Task: estimate the DFT-r2SCAN result for S in bcc Mo at the Σ = 3 symmetric tilt boundary, GB plane (112), rotation axis [1-10] (one solute atom per 0.73 nm²) (remark: this method missed its lab check).
Answer: E_seg at the most favorable segregation site, relative to a substitutional site in bulk Mo (negative if bound) -0.66 eV